Mg₂InCr₃S₈ [R-3m, No. 166]; r²SCAN (remark: without LO-TO splitting); highest optical phonon frequency at Γ: 382 cm^-1
α-Eu₂GeS₄; r²SCAN and HSE06 (remark: signs depend on the cell's orientation); piezoelectric coefficient d34: -2.0 pC/N; piezoelectric coefficient d36: -0.9 pC/N